Simulation summary

Crystal, Case, Theory, Remark, Result
fluorinated α-Al₂O₃(0001) surface with 15.3 bridging F atoms per nm², "surface F atom (bonded to O of the adsorbate; 1.4 Å above the adsorbate-free surface's top heavy atom) beside reacted atomic O (turned into FO (with F from the slab, on Al)), coverage = 0.73/nm2", r²SCAN ΔSCF on r²SCAN+rVV10 geometries, "its lab check passed, but had no case like this; other products may be lower; less sure, as electrons probably drifted into a level that the hole pulls down", "core-level F 1s binding energy (from the vacuum level of the adsorbate-free surface, calibrated to one measured line) 692.79 eV"
α-cristobalite SiO₂(101) surface with 4.9 single silanol groups per nm², "F atom (in F4HW; bonded to W; accepting an H bond from O; one of 4 alike) of the adsorbed product of the step O-WF5* + Si2H6 → O-WHF4* + SiH2(SiH3)F (earlier: WF6 binds at O-H and loses F as HF), coverage = 0.61/nm2", r²SCAN ΔSCF on r²SCAN+rVV10 geometries, "its lab check passed, but had no case like this; the product may have lower forms; less sure, as electrons probably drifted into a level that the hole pulls down", "core-level F 1s binding energy (from the vacuum level of the adsorbate-free surface, calibrated to one measured line) 690.98 eV"
2×1-reconstructed Si(100) slab with both atoms of every dimer singly F-terminated, surface F atom (bonded to Si; level with the surface's top heavy atom; one of 8 alike), HSE06 ΔSCF on r²SCAN+rVV10 geometries, -, "core-level F 1s binding energy (from the vacuum level, calibrated to one measured line) 691.63 eV"
monoclinic HfO₂(1̄11) hydroxylated to 2.3 bridged and 2.3 terminal OH groups/nm², "F atom (bonded to C, and to Hf of the surface; one of 2 alike) of intact adsorbed octafluorocyclobutane, coverage = 0.76/nm2", PBEsol ΔSCF on r²SCAN+rVV10 geometries, "its lab check passed, but had no case like this", "core-level F 1s binding energy (from the vacuum level of the adsorbate-free surface, calibrated to one measured line) 693.93 eV"